DFT results

## Zr3CrIn2C2 [P3m1]
DFT-r2SCAN results
volume: 17.2 Å³ per atom

## ZrCu3S4 [P-43m], -0.5% biaxial strain in the (001) plane
DFT-PBEsol results
volume: 20.1 Å³ per atom